Formula & Space group & Case & Functional & Remark & Binding energy for single-H insertion [eV] & Relaxation volume of one H interstitial [Å^3] & Total magnetic moment of the cell with one extra H atom relative to the pristine cell [μ_B] \\
\hline
orthorhombic Sc$_{2}$CoSn$_{6}$ & Cmmm, orthorhombic & hydrogen at an interstitial site & DFT-r2SCAN & - & -0.41 & 1.9 & 0.00 \\
orthorhombic Tm$_{2}$Rh$_{3}$Al$_{9}$ & Cmcm, orthorhombic & hydrogen at an interstitial site & DFT-r2SCAN & 4f moments left out & 0.38 & 0.9 & 0.00 \\